Computed values

Task: estimate the DFT-r2SCAN result for Ca2Pd3CuAl4 (space group P-4m2).
Answer: elastic stiffness constant C11 124 GPa, elastic stiffness constant C12 60.8 GPa, elastic stiffness constant C13 84.8 GPa, elastic stiffness constant C33 109 GPa, elastic stiffness constant C44 17.7 GPa and elastic stiffness constant C66 18.2 GPa

Q: What does DFT-r2SCAN give for Hf2Pd9Te (space group P4/mmm)?
A: The elastic stiffness constant C11 is 234 GPa, the elastic stiffness constant C12 is 142 GPa, the elastic stiffness constant C13 is 120 GPa, the elastic stiffness constant C33 is 216 GPa, the elastic stiffness constant C44 is 39.0 GPa and the elastic stiffness constant C66 is 92.0 GPa.

Q: What does DFT-r2SCAN give for ScFe2GeC (space group Cmcm)?
A: The elastic stiffness constant C44 is 61.3 GPa, the elastic stiffness constant C55 is 96.9 GPa and the elastic stiffness constant C66 is 55.2 GPa.

Q: What does DFT-r2SCAN give for CeCdTl (space group P63/mmc)?
A: The elastic stiffness constant C11 is 119 GPa, the elastic stiffness constant C12 is 31.3 GPa, the elastic stiffness constant C13 is 34.1 GPa, the elastic stiffness constant C33 is 60.7 GPa and the elastic stiffness constant C44 is 36.6 GPa.

Q: What does DFT-r2SCAN give for La4C2N5 (space group C2/m)?
A: The elastic stiffness constant C11 is 253 GPa, the elastic stiffness constant C12 is 95.7 GPa, the elastic stiffness constant C13 is 81.6 GPa, the elastic stiffness constant C22 is 226 GPa, the elastic stiffness constant C23 is 93.6 GPa and the elastic stiffness constant C33 is 265 GPa.

Q: What does DFT-r2SCAN give for Y2MgHfO6 (space group P2_1/c)?
A: The elastic stiffness constant C46 is 6.3 GPa.

Task: estimate the r²SCAN+rVV10 result for RbEuAsS3 (space group P21/c).
Answer: elastic stiffness constant C11 47.9 GPa, elastic stiffness constant C12 17.2 GPa, elastic stiffness constant C13 16.4 GPa, elastic stiffness constant C22 50.6 GPa, elastic stiffness constant C23 21.3 GPa and elastic stiffness constant C33 40.8 GPa

Q: What does DFT-r2SCAN give for Au2NbAl (space group P4/mmm)?
A: The elastic stiffness constant C11 is 225 GPa, the elastic stiffness constant C12 is 135 GPa, the elastic stiffness constant C13 is 152 GPa, the elastic stiffness constant C33 is 201 GPa, the elastic stiffness constant C44 is 86.3 GPa and the elastic stiffness constant C66 is 60.4 GPa.